We ran r2SCAN meta-GGA on Zr3Ir (space group P4/mmm) and found that its enthalpy of formation is -0.47 eV per atom.
We ran HSE06 hybrid DFT on LaHf6N9 (space group P-31m) and found that its HSE06 band gap is 2.56 eV.
We ran a fit to the RPA's screening (on r²SCAN's bands) on BeB2ON2 (space group Cmc21) and found that its range-separation parameter is 1.60 Å⁻¹.
We ran r2SCAN meta-GGA on YIn(CN2)2 (space group Pbcn) and found that its ρ_calc is 3.51 g/cm^3, its ΔE vs. competing phases is 97 meV atom⁻¹ and its cohesive energy per atom is 5.68 eV per atom.